Compound  Space group  Theory  Result
monoclinic NiInZrTe₃  P2₁/m, #11  r²SCAN+rVV10  reflectance (450 nm) 43 %; reflectance (550 nm) 43 %; reflectance (633 nm) 43 %; reflectance (650 nm) 43 %
hexagonal Ce₃CdAlS₇  P6₃, #173  DFT-r2SCAN  mean Bader basin volume (Ce) 20.3 Å³; mean Bader basin volume (Cd) 15.2 Å³; mean Bader basin volume (Al) 5.0 Å³; mean Bader basin volume (S) 27.9 Å³
Y2Ni3AgSi4  P-4m2  DFT-r2SCAN  nearest neighbours (Ni–Si) 2.27 Å; nearest neighbours (Ag–Si) 2.46 Å; nearest neighbours (Y–Si) 3.03 Å
tetragonal CaSiP₂  P4₁2₁2, #92  DFT-r2SCAN  electrons per atom (filled shells, Si 3p) 2.5; electrons per atom (filled shells, P 3p) 4.2; band centre from the valence band top (filled shells, P 3p) -2.37 eV
monoclinic Y₆P₅F  C2/m, #12  DFT-r2SCAN  reflectance (450 nm) 32 %; reflectance (550 nm) 31 %; reflectance (633 nm) 24 %; reflectance (650 nm) 22 %
LiInSnCl4  P21/m  r²SCAN+rVV10  electrons per atom (filled shells, In 5s) 1.9; band centre from the valence band top (filled shells, In 5s) -1.85 eV; electrons per atom (filled shells, In 5p) 0.8; electrons per atom (filled shells, Sn 5s) 1.8; band centre from the valence band top (filled shells, Sn 5s) -4.95 eV; electrons per atom (filled shells, Sn 5p) 1.4
monoclinic Co₂P₂O₇  P2₁/c, #14  r²SCAN+U  electron mass (along [101]) 29 m_e
monoclinic TaTe₃  P2₁/m, #11  r²SCAN+rVV10  mean Bader basin volume (Ta) 15.3 Å³; mean Bader basin volume (Te) 31.7 Å³
monoclinic Zn₂MoO₄(TeO₃)  P2₁, #4  DFT-r2SCAN  computed least direct gap slope with log volume -0.21 eV; hydrostatic bulk modulus 45.2 GPa
triclinic C₁₈H₃₄B₂FeN₂  P1̄, #2  r²SCAN+rVV10  formation energy -0.10 eV/atom
orthorhombic ZnCr₂O(PO₄)₂  Pnma, #62  r²SCAN+U  elastic constant (C11) 251 GPa; elastic constant (C12) 81.1 GPa; elastic constant (C13) 71.8 GPa; elastic constant (C22) 321 GPa; elastic constant (C23) 48.5 GPa; elastic constant (C33) 79.4 GPa
monoclinic Fe₅Pt₆Zn  C2/m, #12  DFT-r2SCAN  nearest neighbours (Fe–Fe) 2.54 Å; nearest neighbours (Fe–Pt) 2.63 Å; nearest neighbours (Pt–Zn) 2.64 Å